According to PBE+D3(BJ), hexagonal WVO4 (tungsten vanadium oxide) (P-6m2, no. 187) has a density of states within about 0.4 eV of the Fermi energy of 0.257 states/eV per atom, a degree of spin polarisation around E_F of -31.70 % and a max. atomic spin moment m_s of 0.414 μB.
At the PBEsol+D3 level, the (11-20) surface of In2AlP2As (P3m1) (8.3 Å film) shows an ionization energy of 5.3 eV.
At the PBE level, the (11-20) surface plane of rhombohedral GaAlO3 (gallium aluminum oxide) (R3c, no. 161) (9.8 Å thick film) (remark: doubtful: it includes the strain energy of another functional's geometry) shows a surface energy γ of 1.6 J m-2.
At the PET-MAD-S 1.6+D3(BJ) (machine-learned potential) level, Vac_Mg^{0} in cubic MgSc2S4 (magnesium scandium sulfide) (Fd-3m, no. 227) (28-site supercell, all Δμ = 0 relative to the elemental phases) shows a formation enthalpy of 5.8 eV.
When Cu2O (cuprite, Pn-3m) is measured, the electron affinity is 3.1 eV (300 K, approximate). According to vdW-DF-cx, the (111) surface of Cu2O (Pn-3m) (9.8 Å film) has an electron affinity χ of 4.4 eV.
At the SCAN level, Hg_Al in V2AlC MAX phase (on 1 of 8 sublattice sites) (remark: doubtful: it includes the strain energy of another functional's geometry) shows a substitution energy E_sub of 1.0 eV.
According to LDA, Sb_Se in trigonal ordered CdSe0.5Te0.5 (P3m1, no. 156) (on 1 of 9 sublattice sites) has a substitution energy E_sub of 1.8 eV.
According to SevenNet-0 (machine-learned potential), CoRuAl2 (P4/mmm) has an E_f of -0.7 eV per atom.